First-principles data

Calculations on the (100) surface of MoGeSi (space group I4mm) (8.1 Å film) with SevenNet-0 (machine-learned potential) yield an E_surf of 1.34 J/m^2. With DFT-PBEsol, we obtain for a sheet of MoSeS (remark: doubtful: it includes the strain energy of another functional's geometry) a mixing enthalpy ΔH_mix with respect to MoS2 and MoSe2 in the same 2D structure of -1.712 meV per atom. With DFT-PBEsol, we obtain for RuCuAl4 (space group I422) an atomic volume of 15.0 A^3/atom. With DFT (LDA), we obtain for a (110)-oriented orthorhombic TiNbGa2 surface (space group Pmmm) (6.8 Å slab) a mean distance to the closest neighbouring atom of 2.706 Å, a film thickness t from the outermost nuclear positions of 4.883 Å and a shortest interatomic contact of 2.643 Å. With vdW-DF-cx, we obtain for the (110) surface of L10 NiPt (space group P4/mmm) (9.5 Å film) a work function Φ of 5.14 eV. With DFT-PBE, we obtain for trigonal MgSn2Zn3S3Se3 (space group P31m) an ω_max(Γ) of the simulation cell of 312.6 1/cm and a directionally averaged hole effective mass (harmonic mean) of 0.508 m₀. With DFT (r2SCAN), we obtain for an Al_In⁰ center (site 2 of 3) in orthorhombic In5AlSb6 (space group Pmm2) (24-atom host supercell, chemical potentials taken from the elemental phases) an energy of formation of 0.01 eV. Calculations on hexagonal Na3N (space group P6/mmm) with DFT (r2SCAN) yield a density of states N(E) averaged over approximately E_F ± 0.4 eV of 0.109 states/eV per atom. With HSE06@PBE, we obtain for a (110)-oriented antifluorite Li2S surface (4.0 Å slab) an electron affinity χ of 1.61 eV. With DFT-PBEsol, we obtain for cubic ordered Ta0.5Nb0.5Co2 (space group F-43m) (remark: doubtful: the average over energy may be far from the value at the Fermi level itself, and can even change the other way) a spin polarization near the Fermi level of -6.26 %. With SevenNet-l3i5 (machine-learned potential), we obtain for a (11-20)-oriented rhombohedral Ga5Sb4Bi surface (space group R3m) (8.9 Å slab) an E_surf of 0.36 J/m^2. With HSE06+D3(BJ)-ATM, we obtain for monoclinic Mg2SnSiN4 (space group Pm) (remark: doubtful: it includes the strain energy of another functional's geometry) a ΔH_mix relative to MgSiN2 (P3m1) and MgSnN2 (P3m1) of -7.925 meV per atom.